Calculated properties

Q: What does PET-MAD-S 1.6 (machine-learned potential) give for PdAuCuSn4 (space group P2/m)?
A: The volume is 21.8 Å³ per atom.

Task: estimate the r2SCAN result for ordered NbPdSi0.75Ge0.25 (space group Pm).
Answer: volume 15.3 Å³ per atom